Simulation summary

amorphous 36.9ZrO<sub>2</sub>–30.2HfO<sub>2</sub>–11.7Y<sub>2</sub>O<sub>3</sub>–21.2TiO<sub>2</sub> (mol%) was studied in r2SCAN+rVV10 (remark: a learned potential made the glass), where its mean Born charge (Hf) equals 5.03 e, its mean Born charge (O) equals -2.52 e, its mean Born charge (Ti) equals 4.71 e, its mean Born charge (Y) equals 3.97 e and its mean Born charge (Zr) equals 5.12 e.
Within r2SCAN+rVV10, amorphous 74.9HfO<sub>2</sub>–17Al<sub>2</sub>O<sub>3</sub>–8.2ZrO<sub>2</sub> (mol%) (remark: a learned potential made the glass) is found to have a mean Born charge (Al) of 3.03 e, a mean Born charge (Hf) of 4.87 e, a mean Born charge (O) of -2.34 e and a mean Born charge (Zr) of 4.98 e.
amorphous 90.7SiO<sub>2</sub>–9.3Li<sub>2</sub>O (mol%) was studied in r2SCAN+rVV10 (remark: a learned potential made the glass), where its mean Born charge (Li) equals 1.06 e, its mean Born charge (O) equals -1.61 e and its mean Born charge (Si) equals 3.17 e.
amorphous 36.1Al<sub>2</sub>O<sub>3</sub>–63.9ZrO<sub>2</sub> (mol%) was studied in r2SCAN+rVV10 (remark: a learned potential made the glass), where its mean Born charge (Al) equals 3.00 e, its mean Born charge (O) equals -2.24 e and its mean Born charge (Zr) equals 4.91 e.
Within r2SCAN+rVV10, amorphous Si65H35 at 2.146 g/cm³ (remark: a learned potential made the glass) is found to have a mean Born charge (H) of -0.63 e and a mean Born charge (Si) of 0.34 e.
amorphous 75.8SiO<sub>2</sub>–15.5P<sub>2</sub>O<sub>5</sub>–8.7Al<sub>2</sub>O<sub>3</sub> (mol%) was studied in r2SCAN+rVV10 (remark: a learned potential made the glass; the cells have voids), where its mean Born charge (Al) equals 2.72 e, its mean Born charge (O) equals -1.56 e, its mean Born charge (P) equals 3.45 e and its mean Born charge (Si) equals 3.24 e.
Within r2SCAN+rVV10, amorphous B66K18Si16 oxide (remark: a learned potential made the glass) is found to have a mean Born charge (B) of 2.15 e, a mean Born charge (K) of 1.19 e, a mean Born charge (O) of -1.53 e and a mean Born charge (Si) of 3.19 e.
Within r2SCAN+rVV10, amorphous H<sub>50</sub>Si<sub>30</sub>N<sub>20</sub> (1.970 g/cc) (remark: a learned potential made the glass) is found to have a mean Born charge (H) of -0.44 e, a mean Born charge (N) of -2.41 e and a mean Born charge (Si) of 2.33 e.
amorphous Hf<sub>0.65</sub>Sc<sub>0.35</sub>O<sub>0.73</sub>N<sub>0.73</sub> was studied in r2SCAN+rVV10 (remark: a learned potential made the glass), where its mean Born charge (Hf) equals 4.75 e, its mean Born charge (N) equals -3.34 e, its mean Born charge (O) equals -2.72 e and its mean Born charge (Sc) equals 3.80 e.
amorphous Sb<sub>25</sub>Ge<sub>10</sub>Se<sub>55</sub>Te<sub>10</sub> was studied in r2SCAN+rVV10 (remark: a learned potential made the glass), where its mean Born charge (Ge) equals 2.54 e, its mean Born charge (Sb) equals 3.12 e, its mean Born charge (Se) equals -1.79 e and its mean Born charge (Te) equals -0.52 e.
amorphous Hf67La33 oxynitride with 36% N was studied in r2SCAN+rVV10 (remark: a learned potential made the glass), where its mean Born charge (Hf) equals 4.65 e, its mean Born charge (La) equals 4.28 e, its mean Born charge (N) equals -3.29 e and its mean Born charge (O) equals -2.69 e.
Within r2SCAN+rVV10, amorphous 56SiO<sub>2</sub>–25GeO<sub>2</sub>–12ZnO–7TiO<sub>2</sub> (mol%) (remark: a learned potential made the glass) is found to have a mean Born charge (Ge) of 3.24 e, a mean Born charge (O) of -1.67 e, a mean Born charge (Si) of 3.28 e, a mean Born charge (Ti) of 3.69 e and a mean Born charge (Zn) of 1.91 e.
Within r2SCAN+rVV10, amorphous 61.1ZnO–20.8In<sub>2</sub>O<sub>3</sub>–18.1Ga<sub>2</sub>O<sub>3</sub> (mol%) (remark: a learned potential made the glass) is found to have a mean Born charge (Ga) of 2.92 e, a mean Born charge (In) of 3.23 e, a mean Born charge (O) of -2.07 e and a mean Born charge (Zn) of 2.11 e.
Within r2SCAN+rVV10, amorphous Ge6S57Se37 (remark: a learned potential made the glass) is found to have a mean Born charge (Ge) of 2.40 e, a mean Born charge (S) of -0.29 e and a mean Born charge (Se) of 0.05 e.
amorphous Al<sub>0.54</sub>Y<sub>0.32</sub>Sr<sub>0.14</sub>O<sub>1.187</sub>N<sub>0.162</sub> was studied in r2SCAN+rVV10 (remark: a learned potential made the glass), where its mean Born charge (Al) equals 2.56 e, its mean Born charge (N) equals -2.38 e, its mean Born charge (O) equals -2.11 e, its mean Born charge (Sr) equals 2.50 e and its mean Born charge (Y) equals 3.58 e.
amorphous 64.4HfO<sub>2</sub>–13La<sub>2</sub>O<sub>3</sub>–12.4SrO–10.2SiO<sub>2</sub> (mol%) was studied in r2SCAN+rVV10 (remark: a learned potential made the glass), where its mean Born charge (Hf) equals 4.71 e, its mean Born charge (La) equals 4.18 e, its mean Born charge (O) equals -2.40 e, its mean Born charge (Si) equals 3.32 e and its mean Born charge (Sr) equals 2.59 e.